Simulation summary

Crystal	Symmetry	System	Theory	Remark	Result
lone Au adatom on 1.5% biaxially compressed Ir(111)	-	-	transition-state theory on PBEsol with r²SCAN+rVV10's prefactor	not checked against measurements; only a scale, as the barrier is under 3 kT	hopping rate per path in the easiest direction at 400 °C 7.3e+10 s⁻¹
O DB with two Hf back bonds near the amorphous HfO2/monolayer MoS2 interface	-	1.2 Å into the amorphous HfO2 from interface 1, total charge 0, reaction: O-H → bare O + H on a nearby anion	HISS	one path at one site in one model; not checked against measurements	Ea (forward) 1.02 eV; reverse activation energy 0.20 eV; reaction energy, ΔE 0.82 eV
NH2 on GaAs(100)(2×2) terminated by As dimers carrying one H per dimer	-	intact molecule, surface coverage 0.78 nm^-2	r²SCAN+rVV10	a self-trapped state could be lower; the gap nearly closes, so it's sensitive to the cell and method; at best metastable, as a reacted form is lower in r2SCAN+rVV10	adsorbate charge state from Bader charge analysis (net charge, electron gain negative) -0.53 e; ΔE_vac on adsorption -0.14 eV; modulus of the adsorbate's Hirshfeld-projected spin magnetic moment 0.02 μ_B
the reaction Al(C2H5)3* → Al(C2H5)2* + C2H5* on Al/Ir-terminated IrAl(110) precovered with 6.8 Cl per nm²	-	1.02 nm² cell	rev-vdW-DF2	this method missed its lab check on clean surfaces' barriers; an adsorbed state may be short-lived; it may split as it lands; the saddle is mainly another motion than the bond's breaking	Ea from the adsorbed reactant 0.34 eV
amorphous InGaO_x (In/Ga = 1/5)	-	Ga atom (bonded to 4 O; 2.74 Å from the defect) at interstitial H (charge -1; as H on metal; nearest metals In at 1.7 Å, Ga at 2.3 Å, Ga at 2.7 Å, Ga at 2.9 Å and Ga at 3.0 Å)	r²SCAN	such values missed their lab check; a learned potential made the glass; usually not the lowest form at this charge; includes a lasting rearrangement of the glass	⁷¹Ga quadrupolar coupling constant C_Q 11.7 MHz; asymmetry ηQ of the quadrupole coupling tensor 0.64
diffusion of the interstitial H in bulk tetragonal MoSi2	-	-	r²SCAN	this method missed its lab check	migration energy (Em) 0.36 eV
amorphous multicomponent oxide with In, Ga and Zn cations in a mole ratio of 2:1:3	-	O atom (bonded to 1 In, 1 Ga and 1 Zn; 2.76 Å from the defect) at an O vacancy holding one H (charge -1; as H on metal; the missing O was bonded to 1 In and 2 Zn; nearest metals Zn at 1.2 Å, In at 1.8 Å, Zn at 2.0 Å, Zn at 3.2 Å and Zn at 3.3 Å)	HSE06 on r²SCAN geometries	such values missed their lab check; a learned potential made the glass; it may ionize in a larger cell; metals trap two of the electrons, and in HSE06 such forms are almost never as stable as charge +1	electric quadrupole coupling constant C_Q of the O-17 nucleus 4.69 MHz
Si(100)-(2×1):Br with one Br per dimer Si atom	-	one impact of a neutral 25 eV F atom, along the normal, straight-in line passing 0.93 Å from Br (z = +2.1 Å) and 0.70 Å from Si (z = 0), z from the top, slab at 0 K, when the projectile feels its largest force	r²SCAN+rVV10 on r²SCAN geometries	not checked against measurements; one trajectory, not a mean	E_pot relative to the resting slab plus the isolated projectile 12.93 eV
single-layer α-In2Se3-structured In2SSe2 with atomic planes Se/In/S/In/Se from the bottom up	-	relaxed from polar initial positions, fourfold metal on the lower side, sixfold on the upper	HSE06 on r²SCAN+rVV10 geometries	not checked against measurements	valence band edge Ev at the zone centre relative to the vacuum above the top surface -7.000 eV; conduction band edge at Γ with respect to the vacuum level above the slab -5.358 eV
Si2CN4	Aea2, No. 41	Ru on the Si site (Ru_Si), using elemental reference phases for the atomic chemical potentials	r²SCAN with HSE06 band edges	not checked against measurements	formation energy with the Fermi level at midgap 6.36 eV; thermodynamically stable charge state at EF = E_VBM + Eg/2 0.00 e
cubic BN	-	O-S pair (O_N–S_N), charge +1, spin 1/2, about Cs symmetry, nucleus: S with 4 B at 1.70 to 1.79 Å, part of the defect, 1.7 Å from the atom with the most spin	PBEsol on HSE06 geometries	this charge is never the stable one; the isotropic part lacks core polarization	isotropic ³³S hyperfine constant -4.59 MHz; anisotropic ³³S hyperfine parameter b (A∥ = a + 2b) -0.51 MHz
N_1 on clean MgO(100)	-	-	rev-vdW-DF2	the same calculation in r2SCAN+rVV10 missed its lab check on barriers; assumes that the spin changes freely along the path	Ed (hopping, easiest direction) 0.956 eV
clean h-La2O3(0001)	-	reaction LaCl3(NH3)2* + 3 H* (on O) → La vacancy holding 3 H + LaCl3(NH3)2(g) at a top La atom (originally bonded to 6 O), 1.20 nm^2 surface supercell	RPBE//r²SCAN+rVV10	not checked against measurements; a state may be metastable	E_des of the etch product 0.83 eV
amorphous In-Ga-Zn oxide (In:Ga:Zn = 2:3:1)	-	Ga atom (bonded to 4 O and 1 H; to 5 O without the defect; 1.92 Å from the defect) at an O vacancy holding one H (charge -1; as H on metal; the missing O was bonded to 1 In, 2 Ga and 1 Zn; nearest metals Zn at 1.6 Å, Ga at 2.0 Å, Ga at 2.1 Å, In at 2.5 Å and Ga at 2.9 Å)	r²SCAN	not checked against measurements; a learned potential made the glass; it may ionize in a larger cell; metals trap two of the electrons, and in HSE06 such forms are almost never as stable as charge +1; without the cell's charged background, about 0.2 eV higher per unit of positive charge; with the core hole its sign may differ	initial-state chemical shift of the Ga 1s binding energy from its mean in the defect-free film 0.10 eV; initial-state Ga 1s core-level shift (CLS) from the same atom's binding energy in the pristine structure 0.28 eV
α-quartz SiO2	-	S-vacancy pair (S_O–v_O), charge +1, spin 1/2, about C1 symmetry, nucleus: Si with 4 O at 1.58 to 1.81 Å, part of the defect, 4.5 Å from the atom with the most spin	PBEsol on HSE06 geometries	this charge is never the stable one; the isotropic part lacks core polarization	Fermi-contact hyperfine coupling a for silicon-29 -0.18 MHz; anisotropic ²⁹Si hyperfine constant b (A∥ = a + 2b) -0.22 MHz
amorphous InGaO_x (In/Ga = 1/1)	-	Ga atom (bonded to 4 O; to 5 O without the defect; 2.86 Å from the defect) at an O vacancy holding two H (charge +2; as one H on metal and a hydroxyl; the missing O was bonded to 3 Ga; nearest metals Ga at 1.9 Å, Ga at 2.0 Å, Ga at 2.4 Å, In at 3.3 Å and Ga at 3.3 Å)	LAK on r²SCAN geometries	such values missed their lab check; a learned potential made the glass	⁷¹Ga quadrupolar coupling constant C_Q -24.0 MHz